Calculations on a (1 0 0) slab of Al2 Co1 Cu1 Ru2 (No. 65) (8.2-Å-thick slab) with DFT (PBE) yield a total magnetic moment per atom of 0.35 μB per atom.